When Ti8Al(0 0 1) (I4/mmm) (slab thickness = 3.9 Å) is calculated with DFT (PBEsol), the density of states within about 0.2 eV of the Fermi level is 1.183 states/eV per atom. We ran DFT (PBEsol) on the point defect Y_Ba in BaPtGaSn2 (I4mm) (substituted fraction x = 1/5) and found that its substitution energy is 0.62 eV. When K2V2HF3Cl4 (Fmmm) is calculated with r2SCAN meta-GGA, the net moment is 0.33 μB/atom. When a freestanding sheet of WSnS2Se2 is calculated with DFT-LDA (remark: doubtful), the work function is 5.90 eV. When the (100) surface of Cd2SnGeAs4 (I-4) (9.0 Å film) is calculated with DFT (PBEsol), the electron affinity is 4.33 eV. We ran DFT-LDA on Y4ZnAl3 (P4/mmm) and found that its energy of formation is -0.44 eV/atom. We ran r2SCAN+rVV10 on MoCoPt14 (P4/mmm) and found that its density of states within about 0.4 eV of the Fermi level is 1.044 states/eV per atom, its spin polarisation near the Fermi level is -2.41 % and its largest spin moment on one atom is 2.346 μB. We ran DFT (PBEsol) on LuNiGa2 (Cmcm) and found that its volume is 16.0 Å³/atom. We ran DFT (PBEsol) on CaMgPt2Al2 (P-3m1) (remark: doubtful) and found that its density of states within about 0.4 eV of the Fermi level is 0.371 states/eV per atom. When the point defect Ca_Mg in MgIn2SnAs4 (I-42m) (substituted fraction x = 1/4) is calculated with r2SCAN meta-GGA, the substitution energy is -0.33 eV. When Au8Ag3In2 (Cmmm) is calculated with TM, the density of states within about 0.4 eV of the Fermi level is 0.308 states/eV per atom. We ran HSE06 hybrid DFT on Y4Co4Ga (C2/m) and found that its calculated band gap is 0.00 eV. We ran DFT (PBEsol) on LaRuIrP2(1 0 0) (P4/nmm) (slab thickness = 8.4 Å) and found that its density of states within about 0.2 eV of the Fermi level is 0.577 states/eV per atom. We ran r2SCAN meta-GGA on Ni4Au3In3 (P2/m) and found that its mean distance from Au to its 6 nearest neighbours is 2.670 Å. We ran DFT-LDA on Ni3Au2In2(0001) (R-3m) (slab thickness = 13.3 Å) (remark: doubtful: it includes the strain energy of another functional's geometry) and found that its surface energy is 1.40 J/m2. We ran HSE12 on the point defect In_Ga in LaPd2Ga (R-3m) (substituted fraction x = 1/8) and found that its density of states within about 0.4 eV of the Fermi level is 0.403 states/eV per atom.